DFT results

Calculations on the reaction Hf(cyclo[CCHCHCHCH])Cl* → Hf(cyclo[CCHCHCHCH])* + Cl* on Hf/N-terminated HfN(100) with r²SCAN+rVV10//rev-vdW-DF2 (remark: the same calculation in rev-vdW-DF2 missed its lab check) yield an activation energy from the adsorbed reactant of 1.27 eV.
Calculations on the reaction Si2H6* → SiH3SiH2* + H* on Mo(110) precovered with 6.2 I per nm² (1.12 nm² cell) with r²SCAN+rVV10//rev-vdW-DF2 (remark: the same calculation in rev-vdW-DF2 missed its lab check on clean surfaces' barriers; it may split as it lands; the saddle is mainly another motion than the bond's breaking; a reactant or product has no intact minimum) yield an activation energy from the adsorbed reactant of 0.09 eV.
Calculations on SiIN(C(CH3)(NCH3))(CH3)* → SiN(C(CH3)(NCH3))(CH3)* + I* on the Co/Si-terminated CoSi2(110) surface with rev-vdW-DF2 (remark: this method missed its lab check; the barrier may be too low, as DFT didn't follow the whole path) yield an activation energy from the adsorbed reactant of 0.30 eV.
With rev-vdW-DF2, we obtain for hydrogen transfer to the surface (SiH2Cl2* → SiHCl2* + H*) on Si-terminated C54-TiSi2(111) with an initial I adatom density of 5.9 nm⁻² (1.36 nm² cell) (remark: this method missed its lab check on clean surfaces' barriers; the surface itself rearranges; the layer rearranges into a lower form than its reference; the layer has a lower arrangement that the search missed; counts from the reactant's rearranged layer; the top may be too high, as its layer is in a higher form than the reactant's) an activation energy from the adsorbed reactant of 1.18 eV.
Calculations on the splitting of surface-bound N2H4 into 2 surface-bound NH2 fragments on the (211) face of rhodium already carrying 9.4 NH per square nanometer (1.07 nm² cell) with rev-vdW-DF2 (remark: this method missed its lab check on clean surfaces' barriers; the barrier may be too high, as the path starts above the reactants' lowest state; the layer rearranges into a higher form than its reference, and a lower one may exist) yield an activation energy from the adsorbed reactant of 0.86 eV, an E_a of the reverse step, with the products adsorbed apart as the reference of 2.26 eV and a transition-state energy relative to that on the clean surface, both referenced to the gas phase of 1.56 eV.
With rev-vdW-DF2, we obtain for the reaction SiH2F* → SiH2* + F* on Pt(111) (remark: this method missed its lab check; only an estimate, as no saddle converged; further bonds break past the saddle; the top lies below the separated reactants or products) an activation energy from the adsorbed reactant of 0.73 eV.
Calculations on the reaction HCHO* → HCO* + H* on Al/Ru-terminated RuAl(110) with optB88-vdW//rev-vdW-DF2 (remark: the same calculation in rev-vdW-DF2 missed its lab check) yield an activation energy from the adsorbed reactant of 0.05 eV and an apparent activation barrier, referenced to the gas-phase reactant of -1.59 eV.
Calculations on the surface reaction Mo(N(CH3)2)4(NH3)* → Mo(N(CH3)2)4(NH2)* + H* on β-Mo2N(001) with mixed Mo/N termination with rev-vdW-DF2 (remark: this method missed its lab check; the barrier may be far too high, as the path may not begin at the reactant's lowest pose; only an estimate, as no saddle converged) yield an activation energy from the adsorbed reactant of 0.40 eV.
With r²SCAN+rVV10//rev-vdW-DF2, we obtain for the reaction Ir(EtCp)(chd)* → Ir(chd)* + (EtCp)* on Ir(111) precovered with 5.6 NH per nm² (1.61 nm² cell, chd: 1,3-cyclohexadiene) (remark: the same calculation in rev-vdW-DF2 missed its lab check on clean surfaces' barriers; the layer rearranges into a lower form than its reference; counts from the reactant's rearranged layer; the top may be too high, as its layer is in a higher form than the reactant's; the search may have missed a lower arrangement of the layer; the path may rise further; only an estimate, as no saddle converged) an activation energy from the adsorbed reactant of 1.64 eV.
With rev-vdW-DF2, we obtain for the reaction MoH2Cp2* → MoH2(cyclo[CCHCHCHCH])(Cp)* + H* on Si-terminated tetragonal MoSi2(112) precovered with 6.1 Cl per nm² (1.65 nm² cell) (remark: this method missed its lab check on clean surfaces' barriers; the surface itself rearranges; includes a transfer of charge that depends on the cell, and is probably overstated; the layer rearranges into a higher form than its reference, and a lower one may exist; the search may have missed a lower arrangement of the layer; may include a further rebuilding of the surface) an activation energy from the adsorbed reactant of 1.85 eV.
With rev-vdW-DF2, we obtain for the reaction Al(N(CH3)2)3* → Al(N(CH3)2)2* + N(CH3)2* on Al-terminated θ-CuAl2(001) precovered with 2.2 acac per nm² (1.83 nm² cell, acac: acetylacetonate) (remark: this method missed its lab check on clean surfaces' barriers; the surface itself rearranges; the layer rearranges into a higher form than its reference, and a lower one may exist; the layer has a lower arrangement that the search missed) an activation energy from the adsorbed reactant of 1.57 eV.
With RPBE//rev-vdW-DF2, we obtain for the bond-breaking step that turns adsorbed CH2N into adsorbed CH2 plus nitrogen adatom on Si/Ti-terminated Ti5Si3(0001) (remark: the program warned about an electronic state) an activation energy from the adsorbed reactant of 1.18 eV.
Calculations on the reaction Ni(EtCp)* → Ni(cyclo[C(CHCH3)CHCHCHCH])* + H* on Al-terminated NiAl(100) with RPBE//rev-vdW-DF2 yield an activation energy from the adsorbed reactant of 1.22 eV.
Calculations on the elementary step H2* → 2 H* on the Si-terminated (111) surface of NiSi2 bearing 7.8 preadsorbed Cl per nm² (1.15 nm² cell) with RPBE//rev-vdW-DF2 (remark: a stray imaginary mode, so a lower structure may lie near; DFT didn't follow the whole path) yield an activation energy from the adsorbed reactant of 1.44 eV, an E_a of the reverse step, with the products adsorbed apart as the reference of 0.90 eV and an apparent activation barrier, referenced to the gas-phase reactant of 1.45 eV.
With optB88-vdW//rev-vdW-DF2, we obtain for Al(N(CH3)2)3F* → Al(N(CH3)2)2F* + N(CH3)2* on the Al-terminated D0₂₃ ZrAl3(110) surface (remark: the same calculation in rev-vdW-DF2 missed its lab check) an activation energy from the adsorbed reactant of 0.38 eV.
Calculations on dissociation of adsorbed CH3Cl into CH3* and Cl* on Al-terminated Ni2Al3(10-11) with RPBE//rev-vdW-DF2 yield an activation energy from the adsorbed reactant of 0.23 eV and an apparent activation barrier, referenced to the gas-phase reactant of 0.20 eV.
With r²SCAN+rVV10//rev-vdW-DF2, we obtain for the reaction Si2Cl6* → 2 SiCl3* on Ni/Si-terminated NiSi(111) precovered with 6.9 CO per nm² (1.16 nm² cell) (remark: the same calculation in rev-vdW-DF2 missed its lab check on clean surfaces' barriers; the surface itself rearranges; only an estimate, as no saddle converged) an activation energy from the adsorbed reactant of 2.55 eV and an apparent activation barrier, referenced to the gas-phase reactant of 1.91 eV.
With r²SCAN+rVV10//rev-vdW-DF2, we obtain for the reaction Ru(Me-amd)2(CO)2* → Ru(CH3NC(CH3)NCH2)(Me-amd)(CO)2* + H* on Ru(0001) precovered with 5.0 O per nm² (1.59 nm² cell, Me-amd: N,N'-dimethylacetamidinate) (remark: the same calculation in rev-vdW-DF2 missed its lab check on clean surfaces' barriers) an activation energy from the adsorbed reactant of 0.49 eV, an apparent activation barrier, referenced to the gas-phase reactant of -4.06 eV and a transition-state energy relative to that on the clean surface, both referenced to the gas phase of 1.01 eV.
With optB88-vdW//rev-vdW-DF2, we obtain for the reaction SiH3Cl* → SiH3* + Cl* on Si-terminated PtSi(011) (axes b < a < c) precovered with 15.8 Si per nm² (1.58 nm² cell) (remark: the same calculation in rev-vdW-DF2 missed its lab check on clean surfaces' barriers; the search may have missed a lower arrangement of the layer) an activation energy from the adsorbed reactant of 0.55 eV and an apparent activation barrier, referenced to the gas-phase reactant of 0.10 eV.
Calculations on Al(Me-amd)(ads) → Al(ads) + Me-amd(ads) on Cu(111) (Me-amd: N,N'-dimethylacetamidinate) with r²SCAN+rVV10//rev-vdW-DF2 (remark: the same calculation in rev-vdW-DF2 missed its lab check; DFT didn't follow the whole path) yield an activation energy from the adsorbed reactant of 1.49 eV.
With rev-vdW-DF2, we obtain for Al(CH3)2Cl* → Al(CH3)2* + Cl* on I-precovered, Al-terminated Al3Ta(110) (5.7 I/nm²) (1.4 nm² cell) (remark: this method missed its lab check on clean surfaces' barriers; the layer rearranges into a higher form than its reference, and a lower one may exist) an activation energy from the adsorbed reactant of 0.63 eV.
Calculations on the elementary step Al(C2H5)2(Cp)* -> Al(C2H5)(Cp)* + C2H5* on the Al/Ir-terminated IrAl(110) slab with r²SCAN+rVV10//rev-vdW-DF2 (remark: the same calculation in rev-vdW-DF2 missed its lab check; an adsorbate's ring lies on the surface, and has nearly left its metal) yield an activation energy from the adsorbed reactant of 0.45 eV.
Calculations on the reaction Co(acac)3* → Co(CH3C(O)CHC(CH2)O)(acac)2* + H* on Co/Si-terminated CoSi(100) precovered with 5.1 Cl per nm² (1.56 nm² cell, acac: acetylacetonate) with r²SCAN+rVV10//rev-vdW-DF2 (remark: the same calculation in rev-vdW-DF2 missed its lab check on clean surfaces' barriers; the energy of spin polarization is rev-vdW-DF2's; the slab's lower magnetic state isn't used) yield an activation energy from the adsorbed reactant of 1.52 eV and an apparent activation barrier, referenced to the gas-phase reactant of 0.78 eV.
With rev-vdW-DF2, we obtain for the reaction TaI5* → TaI4* + I* on Si-terminated TaSi2(10-12) precovered with 7.9 Cl per nm² (1.53 nm² cell) (remark: this method missed its lab check on clean surfaces' barriers; the surface itself rearranges; the layer rearranges into a lower form than its reference; an adsorbed state may be short-lived; counts from the reactant's rearranged layer; the top may be too high, as its layer is in a higher form than the reactant's; may include a further rebuilding of the surface; only an estimate, as no saddle converged) an activation energy from the adsorbed reactant of 0.83 eV.